Task: estimate the HSE06 (partly with r2SCAN force constants) + T-matrix and Boltzmann transport result for a substitutional Sb impurity at the Al site (SbAl) in alpha-alumina [R3̄c] (uncharged defects, concentration 1×10^20 cm^-3) (remark: the same calculation in r2SCAN missed its lab check).
Answer: average defect scattering rate of 2 THz phonons from the force-constant difference alone 0.71 ns⁻¹, average defect scattering rate of 3 THz phonons from the force-constant difference alone 3.7 ns⁻¹, average defect scattering rate of 4 THz phonons from the force-constant difference alone 13 ns⁻¹, average defect scattering rate of 6 THz phonons from the force-constant difference alone 130 ns⁻¹, average defect scattering rate of 8 THz phonons from the force-constant difference alone 160 ns⁻¹ and average defect scattering rate of 12 THz phonons from the force-constant difference alone 180 ns⁻¹

Task: estimate the PBEsol (partly with r2SCAN force constants) + T-matrix and Boltzmann transport result for B on Si's site in beta-Si3N4 [P63/m] (charge -1, no free-carrier scattering, 1e20 defects/cm³) (remark: the same calculation in r2SCAN missed its lab check on dopants that give free carriers; the defect's scattering is probably a little low; this method makes the pure crystal's conductivity far too high).
Answer: average defect scattering rate of 2 THz phonons from the force-constant difference alone 0.063 ns⁻¹, average defect scattering rate of 3 THz phonons from the force-constant difference alone 0.50 ns⁻¹, average defect scattering rate of 4 THz phonons from the force-constant difference alone 0.78 ns⁻¹, average defect scattering rate of 6 THz phonons from the force-constant difference alone 5.1 ns⁻¹, average defect scattering rate of 8 THz phonons from the force-constant difference alone 22 ns⁻¹ and average defect scattering rate of 12 THz phonons from the force-constant difference alone 45 ns⁻¹

Task: estimate the PBEsol (partly with r2SCAN force constants) + T-matrix and Boltzmann transport result for a substitutional As impurity at the P site (AsP) in gallium phosphide (uncharged defects, concentration 1×10^20 cm^-3) (remark: the same calculation in r2SCAN missed its lab check).
Answer: average defect scattering rate of 0.5 THz phonons from the force-constant difference alone 0.00018 ns⁻¹, average defect scattering rate of 1 THz phonons from the force-constant difference alone 0.0034 ns⁻¹, average defect scattering rate of 1.5 THz phonons from the force-constant difference alone 0.028 ns⁻¹, average defect scattering rate of 2 THz phonons from the force-constant difference alone 0.21 ns⁻¹ and average defect scattering rate of 3 THz phonons from the force-constant difference alone 6.2 ns⁻¹

Task: estimate the PBEsol (partly with r2SCAN force constants) + T-matrix and Boltzmann transport result for O on C's site in C [Fd-3m] (neutral, 2 unpaired electrons, 1e20 defects/cm³) (remark: the same calculation in r2SCAN missed its lab check; leaves out scattering by the defect's spin or reorientation; from a small supercell, whose images affect the defect strongly).
Answer: average defect scattering rate of 4 THz phonons from the force-constant difference alone 0.28 ns⁻¹, average defect scattering rate of 6 THz phonons from the force-constant difference alone 1.6 ns⁻¹, average defect scattering rate of 8 THz phonons from the force-constant difference alone 6.2 ns⁻¹, average defect scattering rate of 12 THz phonons from the force-constant difference alone 75 ns⁻¹, average defect scattering rate of 16 THz phonons from the force-constant difference alone 140 ns⁻¹ and average defect scattering rate of 24 THz phonons from the force-constant difference alone 96 ns⁻¹